LiCd2GaS4 (space group I-42m, No. 121), neutral Cd vacancy (V(Cd)), cell size N_atoms = 32
functional: LAK
net spin magnetization integrated over the cell: 2 μB
maximum local spin moment: 0.279 μB

CuNiO2, (100) slab, about 7 Å thick, orientation given in the ordered crystal's axes, with lithium in place of the outermost copper
functional: PBEsol
density of states N(E) averaged over approximately EF ± 0.2 eV: 0.502 states/eV per atom
spin polarization near EF: -62.46 %
maximum local spin moment: 0.293 μB